Computed values

PBEsol run on Ag-Cd compound Ag7Cd (space group No. 65), (010)-plane biaxial strain: +2% finished: unit-cell edge length a = 5.861 Å, unit-cell edge length b = 7.958 Å, lattice parameter c = 5.881 Å, ρ = 10.50 g/cm³, mean distance to the closest neighbouring atom = 2.871 Å, shortest center-to-vertex distance in the Ag coordination polyhedron = 2.867 Å
PBE+U run on Ba2Mn2CoF10 (barium manganese cobalt fluoride) (space group No. 12) finished: unit-cell edge length a = 19.23 Å, unit-cell edge length b = 6.316 Å, lattice parameter c = 7.885 Å, angle between the a and c axes of the conventional cell = 111.2 °